| formula | symmetry | case | method | remark | result |
|---|---|---|---|---|---|
| In4AgCu | P4/mmm, tetragonal | - | WC | - | DOS within ~0.2 eV of E_F 0.358 states/eV per atom |
| CdCuCsS2 | Cmme, orthorhombic | - | hybrid DFT (HSE06) | - | formation energy from the elements -0.86 eV/atom |
| ordered GeSe0.5S0.25Te0.25 | Cmmm, orthorhombic | - | DFT (PBEsol) | without LO-TO splitting | maximum zone-center phonon frequency (no LO-TO splitting) 181 cm⁻¹ |
| W5Nb2 | R-3m, rhombohedral | +0.5% biaxial strain in the (0001) plane | r²SCAN+SOC | - | mean atomic volume 16.5 Å³/atom |
| Ruddlesden-Popper Ba2SnO4 | I4/mmm | +4.5% shear strain between [001] and [100] | CHGNet 0.3.0 (machine-learned potential) | without LO-TO splitting | maximum zone-center phonon frequency (no LO-TO splitting) 519 cm⁻¹ |
| LiAu3Y4 | P4/mmm, tetragonal | - | DFT (r2SCAN) | - | softest optical mode frequency at q = 0 (negative if unstable) 37.46 cm⁻¹ |
| AgIn2AlF6 | Fm-3m | - | LAK | - | calculated band-gap energy 3.25 eV |
| IrClBr3 | Cc | - | DFT (r2SCAN) | - | DOS within ~0.2 eV of E_F 0.565 states/eV per atom; spin polarization around the Fermi energy -62.51 %; maximum spin magnetic moment on a single atom 0.426 μ_B |
| PdTa | P4/nmm, tetragonal | +1.6% uniaxial strain along [100] | DFT (r2SCAN) | without LO-TO splitting | maximum zone-center phonon frequency (no LO-TO splitting) 195 cm⁻¹ |
| C54 TiSi2 | Fddd | - | DFT-LDA | - | DOS within ~0.2 eV of E_F 0.364 states/eV per atom |
| In5NP2As2 | R3m, rhombohedral | at 3 GPa | PET-MAD-S 1.6+D3(BJ) (machine-learned potential) | without LO-TO splitting | maximum zone-center phonon frequency (no LO-TO splitting) 543 cm⁻¹ |
| Zn2MgRbKSe4 | Cm, monoclinic | - | DFT (r2SCAN) | doubtful | m_h* (harmonic average over directions) 1.125 mₑ |
| Al2B3N5 | Imm2, orthorhombic | - | DFT (r2SCAN) | - | calculated band-gap energy 3.75 eV |
| NbAlSr2O6 | Fm-3m, cubic | -1% biaxial strain in the (110) plane | DFT-LDA | - | mean atomic volume 11.3 Å³/atom |
| CuY2Te | R3m, rhombohedral | - | rev-vdW-DF2 | - | mean atomic volume 26.6 Å³/atom |
| LuInSi2O7 | C2 | - | DFT (r2SCAN) | - | CBM effective mass 0.46 mₑ |